Simulation summary

According to DFT (PBEsol), Ge5Si8C (space group R3m) has a cell volume per atom of 20 A^3/atom. According to HSE06 hybrid DFT, monoclinic La₂SiO₅ (space group C2/c) (+3% biaxial strain in the (001) plane, other dimensions held) (remark: doubtful) has a hole effective mass (harmonic mean over directions) of 2.219 mₑ. At the SOGGA11 level, trigonal CrVZrN₃ (space group P3m1) shows a DOS within ~0.2 eV of EF of 0.506 states/eV per atom, a near-EF spin polarization of -1.76 % and a largest atomic spin magnetic moment of 2.225 μ_B. At the TASK level, ZrFe6P4 (space group P-6m2) shows a DOS within ~0.4 eV of EF of 0.580 states/eV per atom.